| Formula | Case | Functional | Remark | log kb (base 10, backward reaction, s⁻¹) at 250 °C |
|---|---|---|---|---|
| bare W(110) | reaction HfCl4 → HfCl3* + Cl* at a full inhibitor layer of methanethiol (bound by MeSH → CH3S* + ½ H2; 8.1 per nm²), less one molecule per cell,, 1.48 nm² cell, gas at 10 Pa | transition-state theory on optB88-vdW//r2SCAN+rVV10 | not checked against measurements; a higher saddle may lie on the way; a lower path may exist; a product has no bond to the surface, and might desorb; an unconfirmed saddle; other bonds change too; the inhibitors move aside, over an unknown barrier; the reference layer relaxed to a lower form; with estimated vibrations | 12.3 |